formula	case	functional	VBM depth below vacuum [eV]
cadmium chloride	2D slab, +3% uniaxial strain in its plane, at right angles to a shortest lattice vector	DFT-PBE	8.0
BiSbTe3	2D slab, +0.75% biaxial strain in its plane	DFT-PBEsol	5.2